Calculated properties

formula & space group & system & theory & remark & result \\
\hline
CCHCHCHCCH$_{2}$CH$_{2}$CO* + O* → CCHCHCHCCHCH$_{2}$CO* + OH* on Rh(211) & - & - & RPBE//rev-vdW-DF2 & - & E$_{a}$ relative to separately adsorbed reactants 1.82 eV \\
gaseous Ge(OMe)3⁻ & - & singlet, anion of: trimethoxogermanium & ωB97X-D3(BJ) & - & zero-point energy 3.373 eV \\
the reaction Mo(CO)6* → Mo(CO)5* + CO* on Mo(110) precovered with 4.6 NH per nm² & - & 1.75 nm² cell & RPBE//rev-vdW-DF2 & no saddle, as the path falls straight to the products & barrier along the proposed path, relative to the adsorbed reactant 0.01 eV; apparent activation energy along the proposed path, relative to the reactant in the gas phase -1.76 eV \\
bare (110) face of tungsten & - & reaction [C2H5O]* + Hf(OtBu)4 → OtBu* + [C2H5O]Hf(OtBu)3 (Hf(OtBu)4 = tetrakis(tert-butoxo)hafnium) at a full inhibitor layer of ethanol (bound by EtOH → C2H5O* + ½ H2; 6.7 per nm²), supercell area of 1.48 nm² & r2SCAN+rVV10 & not checked against measurements; from a constrained structure, not a true saddle & E$_{TS}$ relative to the separated reactants 4.56 eV; E$_{TS}$ − E$_{IS}$, with the adsorbed state as initial state (IS) 5.35 eV \\
Hf segregant at the N-terminated Cu(111)/TiN(111) coincidence interface & - & area per solute 0.66 nm², supercell with 4:3 surface cells, rotation angle 30°, in-plane strains in TiN of -2.4% and -2.4% & r2SCAN & this method missed its lab check; an idealized interface, with no sites tried inside the TiN; the two sides sheared, so it depends on the coverage & Δ(2γ_int) per solute atom in the Rice-Wang model, solute on the TiN fracture surface (negative = embrittling) -1.50 eV; solute effect on work of separation, ΔW$_{sep}$ per unit area, solute on the TiN cleavage surface -0.36 J m⁻² \\
diffusion of the Al vacancy along the coincidence interface of Al3Sc(111) with Si-terminated 3C-SiC(111) & - & commensurate 4:13 interface supercell, rotated 13.9°, SiC strained 4.1%/4.1% & r2SCAN & this method missed its lab check; an idealized interface & diffusion barrier along [10$\bar{1}$] 1.37 eV; diffusion barrier along [$\bar{1}$2$\bar{1}$] 1.37 eV; migration barrier along the easiest direction, referenced to bulk 0.31 eV; migration barrier in the easiest direction minus the bulk's, plus the segregation energy -0.46 eV \\
the gas-phase dissociative electron attachment e⁻ + TiH(NHMe)3 → TiH(NHMe)2⁻ + NHMe & - & - & r2SCAN-D4//ωB97X-D3(BJ) & not checked against measurements & E$_{th}$ (thermochemical, 0 K) 3.45 eV \\
ZnInGaO$_{4}$ (indium gallium zinc oxide) & R3m & Sb atom occupying a Ga lattice site (Sb$_{Ga}$), ordered structure, neutral defect, directionally averaged & r2SCAN + T-matrix and Boltzmann transport & this method missed its lab check; the real, disordered material conducts heat much less well; rough, as an atom is too loosely held to be harmonic & k$_{L}$ (300 K, defect conc. 1e17 cm⁻³) 24.7 W/m·K; phononic thermal conductivity at room temperature with 1 × 10¹⁸ defects per cubic centimeter 23.9 W/m·K; lattice thermal conductivity at room temperature for a defect concentration of 1 × 10¹⁹ cm⁻³ 21.2 W/m·K; κ$_{latt}$(300 K) at a defect concentration of 1×10²⁰ cm⁻³ 14.3 W/m·K; k$_{L}$ (300 K, defect conc. 1e21 cm⁻³) 6.12 W/m·K \\
low quartz (silicon dioxide) & - & Pd atom occupying a Si lattice site (Pd$_{Si}$), total spin moment of 2 μB in the 0 charge state and 1 μB in the -1 charge state, with a metastable structure in the -1 charge state & DD-r2SCAN & the spin is unsure; a lower state was found; such barriers missed their lab check, and real ones can be far lower & E$_{b}$ (Marcus), hole capture, q = -1 1.88 eV \\
reaction [Al(N(CH3)2)3]2(g) + 1/2 [RhCl3]2(g) → RhAl(s) + AlCl3(g) + 6 CH3NCH2(g) + 3 H2(g) & - & - & rev-vdW-DF2 & this method missed its lab check, putting depositions too far uphill & reaction energy without zero-point or thermal corrections 3.75 eV; reaction free energy at 200 °C with each gas at 1 bar -3.63 eV; reaction free energy at 300 °C with each gas at 1 bar -4.93 eV; reaction free energy at 400 °C with each gas at 1 bar -6.23 eV \\
perovskite SrTiO$_{3}$ with 1 Sr replaced by La and 1 Ti by Al in a supercell of 4 formula units & - & lowest-energy arrangement considered, (001) film with in-plane lattice parameters fixed to those of LaNiO$_{3}$, SG P2 & PBEsol & not checked against measurements; for one orientation of the dopants & lowest zone-centre optical mode frequency (20-atom cell, LO–TO splitting neglected) 65 cm-1; highest long-wavelength optical phonon frequency (20-atom cell, no longitudinal-transverse splitting) 820 cm-1 \\
amorphous Si$_{4}$O$_{5}$N$_{2}$ network & - & one Ne atom, at one cell's limiting aperture, a ring window of 6 Si, 1 N and 5 O atoms, centered 2.07 Å from the closest atom of the undeformed glass, nearest contact Ne–O 2.35 Å & r2SCAN on r2SCAN+rVV10 geometries & not checked against measurements; a learned potential made the glass & E$_{a}$ for permeation (highest transition state on the easiest route through the glass vs. the free gas) 0.78 eV; diffusion barrier (highest point on the lowest-barrier path through the glass, relative to the lowest-energy site) 0.84 eV \\
gas-phase ion-pair formation e⁻ + pyridine → C5H4N⁺ (SMILES [c]1ccncc1) + H⁻ + e⁻ & - & - & ωB97M-V//ωB97X-D3(BJ) & not checked against measurements & E$_{th}$ (thermochemical, 0 K) 12.44 eV \\
ZrN (zirconium mononitride) & Fm$\bar{3}$m & glide on (110) with slip vector 1/2[1$\bar{1}$0], stretched by 3% perpendicular to the plane, with the work term for that constant stress included & LDA on r2SCAN geometries & not checked against measurements & unstable SFE with out-of-plane relaxation only 1133 mJ/m² \\
diamond cubic Si & Fd-3m & Al on Si's site next to interstitial Cu, charge 0, C3v symmetry, atom: the defect's Al, with 4 Si and 1 Cu as neighbours & RPBE at r2SCAN's lattice & - & highest single-atom vibrational wavenumber in a 64-site cell with one k-point and all other atoms frozen 436 cm-1 \\
BHCl$_{2}$* → BHCl* + Cl* on Cu(111) & - & - & rev-vdW-DF2 & - & transition-state B–Cl bond length for the bond being broken 2.31 angstrom; modulus of the imaginary harmonic frequency of the transition structure on a rigid slab 188 cm-1; net charge on the adsorbate at the saddle point (Bader partitioning) -0.58 e; change in forward activation energy on including zero-point energy -0.03 eV \\
a-In–Ga–Zn–O with cation ratio In:Ga:Zn = 1:1:2 & - & O atom (bonded to 2 In and 2 Zn at 1.92 to 2.16 Å), quenched sample no. 4, free of defects & LAK on r2SCAN geometries & such values missed their lab check; a learned potential made the glass & ¹⁷O quadrupole coupling constant (C_Q) 1.90 MHz \\
CH3C(CH)C(CH2)CH3 adsorbed on Ru(10-15) & - & - & rev-vdW-DF2 & this method missed its lab check & formation energy relative to CH$_{4}$(g) and H$_{2}$(g) 3.45 eV \\
an isolated pair of neutral He and Al atoms & - & lowest electronic state found, relative to the separate atoms & scalar-relativistic r2SCAN & not checked against measurements & two-body interaction energy at 2 Å separation 0.476 eV; two-body interaction energy at 2.2 Å separation 0.291 eV; two-body interaction energy at 2.4 Å separation 0.173 eV; two-body interaction energy at 2.6 Å separation 0.100 eV; two-body interaction energy at 2.8 Å separation 0.057 eV \\
m-hafnia & - & migration of the Sn interstitial, path: the lowest for long-range travel within one plane, charge +4 & r2SCAN & a rival form or path lies close; not checked against measurements & activation energy for migration under hydrostatic strain, volume change -1.5% 2.602 eV; activation energy for migration under hydrostatic strain, volume change +1.5% 2.275 eV; hopping barrier for (001) biaxial strain of -2% 2.638 eV; hopping barrier for (001) biaxial strain of +2% 2.192 eV; diffusion barrier under uniaxial [100] loading, strain -1% 2.537 eV; diffusion barrier under uniaxial [100] loading, strain +1% 2.351 eV \\
dissociative electron attachment to gas-phase WFCl$_{5}$ yielding WCl$_{5}$⁻ + F & - & - & r2SCAN-D4//ωB97X-D3(BJ) & not checked against measurements & E$_{th}$ (thermochemical, 0 K) 1.03 eV \\
reaction Al(CH3CH(CH2)CH3)* + H* → Al* + CH3CH(CH3)CH3* on Al-terminated Al3Ta(110) & - & - & harmonic transition-state theory on optB88-vdW//rev-vdW-DF2 & the same calculation in rev-vdW-DF2 missed its lab check on barriers; a lower minimum lies just before the saddle & log10 of the forward rate constant in site⁻¹ s⁻¹ at 200 °C and unit coverages -1.5; log10 of the forward rate constant in site⁻¹ s⁻¹ at 300 °C and unit coverages 1.1; log10 of the forward rate constant in site⁻¹ s⁻¹ at 400 °C and unit coverages 2.8 \\
2-atom tin nucleus on the clean MgO(100) surface & - & minimum-energy configuration found, non-reacted with the surface & PBEsol & the same calculation in r2SCAN+rVV10 missed its lab check & −E$_{form}$ per atom of the adsorbed cluster, relative to isolated adatoms (positive = stable) 1.03 eV; binding energy of one atom to the rest of the adsorbed cluster, relative to an isolated adatom (positive if bound) 2.07 eV \\
the aqueous equilibrium [Co(H2O)6]³⁺ + SO4²⁻ ⇌ [Co(SO4)(H2O)5]⁺ + H2O & - & ligand, in any protonation state: sulfate & ωB97M-V/SMD//B3LYP-D4 with no outer waters & this method missed its lab check; the method's mean absolute error on like measurements is 8.1 log units & log stability constant (log₁₀ K) at 25 °C 19.8; Δ$_{r}$G⦵(25 °C) -112.9 kJ/mol \\
V_O + F near the interface of a-SiO$_{2}$ on a-InGaZnO$_{4}$ (model 2) & - & 0.5 angstroms inside the InGaZnO$_{4}$ (amorphous) from interface 2 & HISS & one site in one model; shallow levels aren't counted & stable charge q between the valence and conduction band edges of a-InGaZnO$_{4}$ 1 e \\
planar-constrained hexagonal h-AlN with 8.33% of the cations replaced by Gd & - & Al$_{44}$Gd$_{4}$N$_{48}$ SQS supercell, one configuration, coherent with wurtzite (0001) at -3% biaxial strain & r2SCAN+rVV10 & the same calculation in HSE06 missed its lab check; 4f levels left out & theoretical bandgap energy (counting any defect levels) 2.7 eV \\
TaC & Fm-3m & randomly placed O atoms on C sites, 2.9 per 100 lattice sites, or 6% of the C sites & r2SCAN on PBEsol geometries & - & N(E$_{F}$) 0.30 states/(eV atom) \\
As substituting for one Si atom in the top layer of the Ni/Si-terminated NiSi(111) surface & - & axis convention b < a < c & RPBE on rescaled rev-vdW-DF2 geometries & the same calculation in rev-vdW-DF2 missed its lab check on pure metals & substitutional incorporation energy (As source: gaseous AsH$_{3}$ minus 3/2 H$_{2}$, Si sink: crystalline Si) -0.91 eV; energy change on moving the impurity to this site from an equivalent site 4.9 Å below the surface -1.24 eV \\
aqueous GeH(GeH$_{3}$)$_{2}$-H + OH⁻ reaction (Ge–H scission in a cluster model of Ge) & - & 1 M etchant, +6 explicit H2O, direct reaction, no adduct formed & ωB97M-V/SMD//B3LYP-D4 & this method missed its lab check; ωB97M-V's barriers for Ge and SiGe are far above those from measured etch rates & Gibbs free energy barrier at 25 °C (largest rise from the reactants or any preceding minimum) 117.0 kJ/mol; log10 k (Eyring, per bond, k in s⁻¹, 25 °C, 1 M etchant) -7.7; log10 k$_{Eyring}$ (second order, per bond, k in L mol⁻¹ s⁻¹, dilute limit, 25 °C) -7.7 \\
the reactant complex of the gas-phase oxygen transfer RhCl(CO) + N2O → RhOCl(CO) + N2 & - & triplet & ωB97X-D3(BJ) & - & nitrogen–oxygen distance for the bond that the reaction cleaves 1.17 angstrom; Mayer bond order (MBO) of the N–O bond cleaved during the reaction 1.81; separation of the rhodium and oxygen atoms between which the reaction forms a bond 4.34 angstrom; Mayer bond order of the new Rh–O bond made by the reaction 0.00 \\
Si (Fd-3m) with Te on 3.12% of the Si sites (1.5×10²¹ cm⁻³) & - & periodic array of neutral dopants, at the undoped r2SCAN lattice, no spin-orbit coupling & TASK on r2SCAN geometries & the same calculation in HSE06 missed its lab check & Fermi energy measured from the top of the valence band 1.381 eV \\
hexagonal tungsten carbide & P$\bar{6}$m2 & - & RPBE + Boltzmann transport & the same calculation in r2SCAN missed its lab check & EMFP at 295 K, ∥ a (ρλ product / phonon-limited resistivity) 19.7 nm; EMFP at 295 K, ∥ c (ρλ product / phonon-limited resistivity) 23.4 nm; current-weighted electron mean free path along the a axis at 295 K 22.3 nm; current-weighted electron mean free path along the c axis at 295 K 25.8 nm \\